Hf$_{2}$Ni$_{3}$ in Cmce, No. 64 by r2SCAN → atomic volume 14.8 Å³/atom
Bi$_{3}$AsSe$_{3}$(010) surface in P2$_{1}$/m, No. 11, 6.3 Å slab by r2SCAN → mean nearest-neighbour (NN) spacing 2.728 Å, geometric slab thickness excluding atomic radii 4.095 Å, minimum interatomic distance 2.515 Å
Pt$_{4}$InP in P4/mmm, No. 123, neutral Pt vacancy, 24-atom cell, chemical potentials of the pure elements by r2SCAN → formation energy E$_{f}$ 1.14 eV
Ni$_{2}$AgCuIn$_{8}$(110) surface in P422, No. 89, 4.6 Å slab by r2SCAN (remark: doubtful) → DOS near E$_{F}$ (about ±0.2 eV) 0.587 states/eV per atom
V$_{2}$MnRu$_{3}$(101) surface in P4/mmm, No. 123, 11.3 Å slab by r2SCAN (remark: not the ground state) → DOS near E$_{F}$ (about ±0.2 eV) 0.611 states/eV per atom, degree of spin polarisation around E$_{F}$ 37.61 %, largest on-site spin moment 4.149 μ_B
NbVO$_{5}$ in Pnma, No. 62, Ge dopant on an O site (site 3 of 4), 1 out of 20 by mBEEF (remark: doubtful: it includes the strain energy of another functional's geometry) → substitution energy 5.37 eV
IrRhAl$_{2}$(110) surface in Fm$\bar{3}$m, No. 225, 6.3 Å slab by PBEsol (remark: doubtful) → DOS near E$_{F}$ (about ±0.2 eV) 0.469 states/eV per atom
gallium tantalate(100) surface in C2/m, No. 12, 12.0 Å slab by r2SCAN → conduction band minimum below the vacuum level 2.70 eV